First-principles data

- ScInSi2O7 (C2), neutral Si vacancy, 33-atom cell, from the pure elements: PET-OMat-S (machine-learned potential) formation energy 14.64 eV
- Hf2Se3S (P-3m1): PBE+D3(BJ) electron effective mass 0.39 m_e
- VAs (P63/mmc, hexagonal): optB88-vdW density of states within about 0.4 eV of the Fermi level 0.887 states/eV per atom
- rock-salt InN(001) surface (Fm-3m, cubic), 14.1 Å film: PBEsol (remark: doubtful: it includes the strain energy of another functional's geometry) surface energy 0.96 J/m2
- Li9BiSb2 (Immm, orthorhombic): r2SCAN density 3.973 g/cm³, mean distance to the nearest neighbour 2.841 Å, lattice constant a 4.669 Å, lattice constant b 6.585 Å, lattice constant c 14.00 Å, mean distance from Bi to its 8 nearest neighbours 2.886 Å
- ordered W0.25Mo0.75SSe (P3m1, trigonal), neutral Se monovacancy (site 1 of 4), 36-atom cell, from the pure elements: LDA (remark: doubtful: it includes the strain energy of another functional's geometry) formation energy 2.86 eV
- ordered AlSb0.75P0.25 (P-43m, cubic), neutral Al monovacancy, 32-atom cell: PBEsol calculated widest gap near the Fermi level 0.564 eV, calculated gap between filled and empty levels 0.000 eV
- NaGa4 (I4/mmm, tetragonal), Na-site W, 1 in 5: PET-MAD-S 1.6 (machine-learned potential) substitution energy 3.95 eV